First-principles data

At the HSE06 on r²SCAN geometries level, an In atom (bonded to 5 O and 1 H; to 6 O without the defect; 1.80 Å from the defect) at an O vacancy holding one H (charge -1; as H on metal; the missing O was bonded to 2 In, 1 Ga and 1 Zn; nearest metals Zn at 1.6 Å, In at 2.0 Å, In at 2.7 Å, Ga at 3.3 Å and Zn at 3.4 Å) in underdense amorphous InGaZnO4 of density 5.53 g/cm³ (remark: such values missed their lab check, which had only other elements; a learned potential made the glass; metals trap two of the electrons, and in HSE06 such forms are almost never as stable as charge +1; includes a lasting rearrangement of the glass) shows a ¹¹⁵In NQCC (C_Q) of -307 MHz.